{"compound": "H interstitial defect in amorphous InGaZnO₄, cooling rate = 270 K/ps", "system": "mean across sites", "method": "HSE06", "remark": "a learned potential made the glass; not checked against measurements; the RPA puts such levels lower in energy; some of its traps are shallow in r2SCAN, and may ionise in a larger cell", "transition level below conduction band (+1/-1) [eV]": -0.53, "transition level below conduction band (+1/-1, after any downhill hop at each charge) [eV]": -0.51}